DFT results

brezinaite (Cr3S4) by PW91 → total magnetic moment per atom 1.4 μB/atom
orthorhombic VTaMoNbO8 (Cmm2, No. 35) by WC (remark: doubtful) → total magnetic moment per atom 0.4 μB/atom
tetragonal VNbO4 (I-4m2, No. 119) by DFT (PBEsol) → total magnetic moment per atom 0.3 μB/atom
hexagonal MnSe(10-10) slab (P63/mmc, No. 194), 13.1 Å thick film by WC (remark: not the ground state) → total magnetic moment per atom 2.0 μB/atom
NiAg, (110) surface slab, ≈8 Å thick, Ag → Au substitution at the outermost Ag sites by WC → total magnetic moment per atom 0.2 μB/atom
MnAlGe, (001) surface slab, ≈12 Å thick, Al → Ga substitution at the outermost Al sites by DFT (PBE) → total magnetic moment per atom 0.7 μB/atom
NiAs-type MnSb (P63/mmc) by DFT (PBE) → total magnetic moment per atom 1.6 μB/atom; vs experiment: saturation moment per atom 1.76 μB (NiAs type)
Mn3Sn (P63/mmc), (0001) surface, 6.5 Å film by DFT (PBE) → total magnetic moment per atom 2.5 μB/atom